Computed values

* am-Al₂O₃ with a surface OH concentration of 7.2 per nm², surface Al atom (bonded to 5 O, and to S of the adsorbate; 2.0 Å below the adsorbate-free surface's top heavy atom) beside intact adsorbed MeSH, adsorbate coverage of 0.90 per nm²: PBEsol ΔSCF on r2SCAN+rVV10 geometries (remark: its lab check passed, but had no case like this; one small patch, and a learned potential made the glass; the surface is metastable, as it has a lower form; its calibration, in a metal, may not carry over) BE(Al 2p3/2) relative to E_vac of the surface prior to adsorption (single-line experimental calibration) 79.52 eV